First-principles data

Task: estimate the DFT (PBE) result for ordered Sn0.125Ge0.625Si0.25 [R3m] (+1.5% biaxial (0001) strain at constant perpendicular cell length).
Answer: density of electronic states g(E) within roughly 0.2 eV on either side of the Fermi level 0.049 states/eV per atom, strain-induced change in total energy 4.765 meV per atom and average in-plane stress (tensile positive) 2.136 GPa